hydrogen-passivated silicon (110) surface outside the reaction site, reaction C2H2(g) → C2H2* (addition to dangling bonds; one C atom bonds to each site) at two top atoms that surface each other across a trough (bare Si and bare Si), 1.25 nm² cell / rev-vdW-DF2//r2SCAN+rVV10 (remark: not checked against measurements; its electronic state is in doubt) / adsorption energy before reaction (negative if bound): -0.15 eV
α-cristobalite SiO2(101) with 4.9 single silanols per nm², etch step (*O)3Si(OH) + HCl(g) → (*O)2SiCl(OH) + *OH (HCl breaking the Si-O back bond), 1.63 nm² cell / rev-vdW-DF2//r2SCAN+rVV10 (remark: not checked against measurements) / adsorption energy before reaction (negative if bound): -0.40 eV / reaction energy (from the separated reactants to the product): 0.94 eV / reaction energy (from the separated reactants to the product, at the best site found): 0.09 eV